Simulation summary

Calculations on an O atom (bonded to 1 In, 1 Ga and 2 Zn; 3.62 Å from the defect) at interstitial H (charge +1; as a hydroxyl; nearest metals In at 2.5 Å, Zn at 2.6 Å, In at 2.6 Å, Zn at 2.7 Å and Ga at 2.9 Å) in InGaZnO₄ in a low-density amorphous state at 5.53 g/cm³ with r²SCAN (remark: such values missed their lab check; a learned potential made the glass; includes a lasting rearrangement of the glass) yield a ¹⁷O quadrupole coupling constant (C_Q) of -2.71 MHz and an EFG tensor asymmetry of 0.77.